Within GGA-PBEsol, Cd5Ga3 (space group R-3m, #166) is found to have an energy of formation of 0.0 eV per atom.
TaWTe4 (space group P-6m2, #187) was studied in rev-vdW-DF2, where its energy of formation equals -0.2 eV per atom.
LaAgSeTe (space group R3m) was studied in LDA (remark: doubtful: it includes the strain energy of another functional's geometry), where its energy of formation equals -1.0 eV per atom.
Within GGA-PBEsol, La2CoO4 (space group Cmce, #64) (started as Cmce) is found to have an energy of formation of -2.7 eV per atom.
Within WC, Sn2Ge5Se7 (space group C2/m, #12) is found to have an energy of formation of -0.3 eV per atom.
AuYS2 (space group P3m1, #156) was studied in r²SCAN (remark: doubtful: it includes the strain energy of another functional's geometry), where its energy of formation equals -1.2 eV per atom.
Within r²SCAN, Tl3ZnCl5 (space group I4/mcm, #140) (remark: doubtful: it includes the strain energy of another functional's geometry) is found to have an energy of formation of -1.3 eV per atom.
Within GGA-PBEsol, IrCuAl4 (space group P4/mmm, #123) (remark: doubtful: it includes the strain energy of another functional's geometry) is found to have an energy of formation of -0.3 eV per atom.
In2Ga2AlP5 (space group C222, #21) was studied in PET-OMat-S+D3(BJ) (machine-learned potential), where its energy of formation equals -0.3 eV per atom.
Cd2GaTaAs4 (space group Pmm2) was studied in PET-OMat-S (machine-learned potential), where its energy of formation equals 0.0 eV per atom.
Within GGA-PBE, Cs2AuInCl6 (space group P4/mmm, #123) (remark: doubtful: it includes the strain energy of another functional's geometry) is found to have an energy of formation of -1.3 eV per atom.
Within LDA, WSTe (space group R3m, #160) is found to have an energy of formation of -0.5 eV per atom.
silver bismuth selenide (space group I4_1/amd, #141) was studied in PET-OMat-S (machine-learned potential), where its energy of formation equals -0.2 eV per atom. In experiments on AgBiSe2 (P-3m1), the formation enthalpy is -94.1 kJ/mol (298 K, EMF).
Ge3Ti5C5Sn3 (space group P3m1) was studied in rev-vdW-DF2, where its energy of formation equals 0.3 eV per atom.
Within PET-MAD-S 1.6 (machine-learned potential), RbAgS (space group P4/nmm) is found to have an energy of formation of -0.8 eV per atom.
ZrTiSi2 (space group P2_1/m, #11) was studied in PET-MAD-S 1.6 (machine-learned potential), where its energy of formation equals -0.9 eV per atom.